Compound	Space group	System	Method	Remark	Result
MnAuAg	I4mm	(110) surface, 4.7 Å film	r²SCAN	-	mean distance to the nearest neighbour 2.756 Å; distance between the film's outermost nuclei 2.596 Å; shortest distance between two atoms 2.730 Å
antifluorite Mg2Si(111) surface	-	3.7 Å film	r²SCAN	-	mean distance to the nearest neighbour 2.692 Å; distance between the film's outermost nuclei 1.515 Å; shortest distance between two atoms 2.692 Å
BaRh2Zn(11-20) surface	No. 160	10.9 Å film	r²SCAN	-	mean distance to the nearest neighbour 2.625 Å; distance between the film's outermost nuclei 9.158 Å; shortest distance between two atoms 2.454 Å
ZrTaC2	-	(010) film, about 9 Å thick, with W for the outermost Ta	GGA-PBEsol	-	mean distance to the nearest neighbour 2.157 Å; height between the outermost atoms 6.883 Å; distance from a replaced site to the nearest atom of the rest of the film 1.988 Å
Ti6Ta2Mo(0001) surface	No. 147	5.6 Å film	GGA-PBEsol	doubtful: the cells may differ in a second way, such as a distortion that only some of them made, so their differences needn't come from the stated change	mean distance to the nearest neighbour 2.586 Å; shortest distance between two atoms 2.477 Å
Au5AgZn4(110) surface	No. 123	8.6 Å film	r²SCAN	-	mean distance to the nearest neighbour 2.658 Å; distance between the film's outermost nuclei 7.095 Å; shortest distance between two atoms 2.597 Å
RuPt5Pd4	P4/mmm	(110) surface, 3.9 Å film	r²SCAN	-	mean distance to the nearest neighbour 2.634 Å; distance between the film's outermost nuclei 2.057 Å; shortest distance between two atoms 2.422 Å
TiTaWAl(110) surface	No. 99	11.5 Å film	r²SCAN	-	mean distance to the nearest neighbour 2.712 Å; distance between the film's outermost nuclei 9.655 Å; shortest distance between two atoms 2.644 Å